Simulation summary

According to HSE06, Ni2SrSi [#166] has a C13 of 29.43 GPa, a C33 of 129.6 GPa, a C44 of 17.15 GPa, a ν (Hill average) of 0.310, a polycrystalline P-wave velocity of 4.999 km s⁻¹ and a vt (polycrystal) of 2.622 km s⁻¹.
According to PBEsol, AgPt2Ta [#139] has a C13 of 203.3 GPa, a C33 of 384.7 GPa, a C44 of 124.0 GPa, an unscreened plasma energy averaged over polarisation directions of 3.143 eV, an unscreened plasma energy in the basal plane of 3.106 eV and an intraband plasma frequency ωp (E ∥ c) of 3.217 eV.
According to PBEsol, NbWC [P3m1] has a C13 of 179.4 GPa, a C33 of 511.8 GPa, a C44 of 145.1 GPa, an unscreened plasma energy averaged over polarisation directions of 5.659 eV, an unscreened plasma energy in the basal plane of 5.446 eV and an intraband plasma frequency ωp (E ∥ c) of 6.064 eV.
According to HSE06, PdPtNi2 [P4/mmm] has a C13 of 153.0 GPa, a C33 of 231.9 GPa, a C44 of 128.3 GPa, a largest atomic spin magnetic moment of 1.302 Bohr magnetons, a ν (Hill average) of 0.359 and a polycrystalline P-wave velocity of 4.390 km s⁻¹.
At the PBEsol level, Zn4Cd3Te7 [#160] shows a C13 of 29.23 GPa, a C33 of 83.49 GPa, a C44 of 16.00 GPa, a ν (Hill average) of 0.321, a polycrystalline P-wave velocity of 3.477 km s⁻¹ and a vt (polycrystal) of 1.786 km s⁻¹.
According to PBEsol, In2CdSiO6 [#148] has a C13 of 73.20 GPa, a C33 of 248.8 GPa, a C44 of 54.76 GPa, a ν (Hill average) of 0.303, a polycrystalline P-wave velocity of 6.118 km s⁻¹ and a vt (polycrystal) of 3.250 km s⁻¹.
According to HSE06, TiCdGa2 [P4/mmm] has a C13 of 61.47 GPa, a C33 of 190.1 GPa, a C44 of 41.17 GPa, a ν (Hill average) of 0.278, a polycrystalline P-wave velocity of 4.821 km s⁻¹ and a vt (polycrystal) of 2.675 km s⁻¹.
At the PBEsol level, CuZr2Hf [#123] shows a C13 of 96.81 GPa, a C33 of 154.2 GPa, a C44 of 66.14 GPa, an unscreened plasma energy averaged over polarisation directions of 3.638 eV, an unscreened plasma energy in the basal plane of 3.847 eV and a bulk resistivity × MFP, basal plane of 13.74 10⁻¹⁶ Ω m².
According to PBEsol, AuLa2LiO2Te2 [#115] has a C13 of 47.66 GPa, a C33 of 76.97 GPa, a C44 of 29.38 GPa, a ν (Hill average) of 0.294, a polycrystalline P-wave velocity of 3.799 km s⁻¹ and a vt (polycrystal) of 2.053 km s⁻¹.
At the PBEsol level, InAuI4 [#82] shows a C13 of 7.18 GPa, a C33 of 16.00 GPa, a C44 of 7.91 GPa, a ν (Hill average) of 0.236, a polycrystalline P-wave velocity of 1.619 km s⁻¹ and a vt (polycrystal) of 0.952 km s⁻¹.
According to PBEsol, GaScBaTe4 [#111] has a C13 of 17.51 GPa, a C33 of 57.66 GPa, a C44 of 7.51 GPa, a ν (Hill average) of 0.324, a polycrystalline P-wave velocity of 2.667 km s⁻¹ and a vt (polycrystal) of 1.362 km s⁻¹.
According to HSE06, Pb2PtNi [#164] has a C13 of 75.03 GPa, a C33 of 200.2 GPa, a C44 of 50.08 GPa, a ν (Hill average) of 0.336, a polycrystalline P-wave velocity of 3.392 km s⁻¹ and a vt (polycrystal) of 1.685 km s⁻¹.
According to optB88-vdW, ordered IrBiTe0.25Se0.75 [#146] has a C13 of 68.14 GPa, a C33 of 173.8 GPa, a C44 of 70.27 GPa, a ν (Hill average) of 0.252, a polycrystalline P-wave velocity of 4.023 km s⁻¹ and a vt (polycrystal) of 2.317 km s⁻¹.
At the PBEsol level, PbMn2 [#194] shows a C13 of 23.41 GPa, a C33 of 187.2 GPa, a C44 of 29.73 GPa, a Γ-point frequency of the computational cell's topmost phonon branch of 221.0 1/cm, a largest atomic spin magnetic moment of 3.219 Bohr magnetons and a ν (Hill average) of 0.348.
At the BEEF-vdW level, VMn2 [I4/mmm] shows a C13 of 150.4 GPa, a C33 of 435.7 GPa, a C44 of 99.83 GPa, a ν (Hill average) of 0.297, a polycrystalline P-wave velocity of 7.245 km s⁻¹ and a vt (polycrystal) of 3.895 km s⁻¹.
At the LDA level, LaLi2NaP2 [#164] shows a C13 of 29.54 GPa, a C33 of 97.68 GPa, a C44 of 52.63 GPa, a ν (Hill average) of 0.180, a polycrystalline P-wave velocity of 5.809 km s⁻¹ and a vt (polycrystal) of 3.627 km s⁻¹.
According to PBEsol, ordered In0.2Al0.8Sb [#82] has a C13 of 38.99 GPa, a C33 of 76.67 GPa, a C44 of 34.95 GPa, a ν (Hill average) of 0.275, an empirical Vickers hardness estimate of 4.112 GPa and a polycrystalline P-wave velocity of 4.378 km s⁻¹.
According to r²SCAN, Al3CuAs2Se2 [#115] has a C13 of 56.87 GPa, a C33 of 105.2 GPa, a C44 of 47.85 GPa, a ν (Hill average) of 0.284, a polycrystalline P-wave velocity of 5.429 km s⁻¹ and a vt (polycrystal) of 2.981 km s⁻¹.
According to PBEsol, Ga3CuP2S2 [#115] has a C13 of 66.22 GPa, a C33 of 122.3 GPa, a C44 of 56.27 GPa, a ν (Hill average) of 0.282, a polycrystalline P-wave velocity of 5.789 km s⁻¹ and a vt (polycrystal) of 3.190 km s⁻¹.
According to optB88-vdW, LiSrSb [#187] has a C13 of 7.60 GPa, a C33 of 73.53 GPa, a C44 of 14.81 GPa, a ν (Hill average) of 0.215, a polycrystalline P-wave velocity of 3.943 km s⁻¹ and a vt (polycrystal) of 2.377 km s⁻¹.
According to optPBE-vdW, BaGeF6 [#148] has a C13 of 12.96 GPa, a C33 of 45.55 GPa, a C44 of 17.19 GPa, a ν (Hill average) of 0.331, a polycrystalline P-wave velocity of 2.906 km s⁻¹ and a vt (polycrystal) of 1.460 km s⁻¹.
At the PBEsol level, BiNaS2 [#160] shows a C13 of 21.10 GPa, a C33 of 79.09 GPa, a C44 of 9.62 GPa, a ν (Hill average) of 0.314, a polycrystalline P-wave velocity of 3.629 km s⁻¹ and a vt (polycrystal) of 1.890 km s⁻¹.
According to rev-vdW-DF2, Sc2Se3 [#164] has a C13 of 13.27 GPa, a C33 of 39.48 GPa, a C44 of 3.95 GPa and a ν (Hill average) of 0.311.
According to HISS, Al5P2AsN2 [#119] has a C13 of 90.22 GPa, a C33 of 170.9 GPa, a C44 of 78.03 GPa, a ν (Hill average) of 0.264, an empirical Vickers hardness estimate of 10.76 GPa and a polycrystalline P-wave velocity of 8.398 km s⁻¹.